Calculated properties

## RbVOBr2Cl2 in C2
PBEsol results
formation energy from the elements: -1.56 eV/atom